Computed values

r²SCAN+rVV10 run on SbAs2P [Pm] finished: average Bader charge of Sb = 0.61 e, average Bader charge of As = -0.06 e, average Bader charge of P = -0.48 e
r²SCAN+U+rVV10 run on FeRuBr6 [Cm, monoclinic] finished: average Bader charge of Fe = 1.35 e, average Bader charge of Ru = 0.96 e, average Bader charge of Br = -0.39 e
r²SCAN+rVV10 run on C15H16BrNO4 [P21, monoclinic] finished: average Bader charge of C = 0.33 e, average Bader charge of H = 0.09 e, average Bader charge of O = -1.24 e, average Bader charge of N = -1.33 e, average Bader charge of Br = -0.06 e
r²SCAN+U run on ZnCoF5 [P-1, triclinic] finished: average Bader charge of Zn = 1.57 e, average Bader charge of Co = 2.01 e, average Bader charge of F = -0.72 e